{"compound": "Nd2O3", "space_group": "P-3m1", "system": "+1.5% biaxial strain in the (0001) plane", "method": "LAK", "magnetization M [μ_B/atom]": 1.20}
{"compound": "FePtCo6", "space_group": "P4/mmm, no. 123", "method": "DFT-PBEsol", "D_calc [g/cm³]": 11.14, "average nearest-neighbour interatomic distance [Å]": 2.486, "cell length a [Å]": 3.561, "cell parameter along the c axis [Å]": 7.108, "avg. NN distance at the Co site (12 neighbors) [Å]": 2.516}